Within PBEsol on HSE06 geometries, an indium–phosphorus divacancy (VIn–VP) in zinc-blende indium phosphide (No. 216) (charge +1, spin 1/2, about Cs symmetry, nucleus: P with 4 In at 2.56 Å, 4.09 Å from the atom with the most spin, mean of 2 alike) (remark: the isotropic part lacks core polarization; in a test radical the isotropic part was over 25% off the all-electron value) is found to have a ³¹P Fermi contact hyperfine constant of 23.4 MHz and a ³¹P dipolar HFC A_dip (A∥ = A_iso + 2A_dip) of 17.9 MHz.
Within PBEsol on HSE06 geometries, a vacancy on the Ga sublattice (VGa) in zinc-blende gallium phosphide (charge 0, spin 3/2, about Td symmetry, nucleus: P with 3 Ga at 2.36 Å, with the most spin, mean of 4 alike) (remark: the isotropic part lacks core polarization; in a test radical the isotropic part was over 25% off the all-electron value) is found to have a ³¹P Fermi contact hyperfine constant of 128 MHz and a ³¹P dipolar HFC A_dip (A∥ = A_iso + 2A_dip) of 45.1 MHz.